First-principles data

| Compound | Functional | Remark | Hopping rate per path in the second easiest direction at 25 °C [s⁻¹] | Hopping rate per path in the second easiest direction at 100 °C [s⁻¹] | Hopping rate per path in the second easiest direction at 250 °C [s⁻¹] | Hopping rate per path in the second easiest direction at 400 °C [s⁻¹] |
|---|---|---|---|---|---|---|
| single oxygen atom on the (100) face of tungsten | transition-state theory on PBEsol with r²SCAN+rVV10's prefactor | the same calculation in r2SCAN+rVV10 missed its lab check on barriers | 9.6 | 2700 | 1.6e+06 | 5.8e+07 |
| single Si adatom on clean GaAs(110) | transition-state theory on rev-vdW-DF2 with r²SCAN+rVV10's prefactor | the same calculation in r2SCAN+rVV10 missed its lab check on barriers; the adatom is metastable, as it's lower once it enters or rearranges the surface | 0.0025 | 3.0 | 9500 | 830000 |
| a single Au adatom on Ru(10-10) | transition-state theory on r²SCAN+rVV10 with PBEsol's prefactor | this method missed its lab check on barriers; the slab's magnetism may be an artefact | 10 | 1800 | 660000 | 1.8e+07 |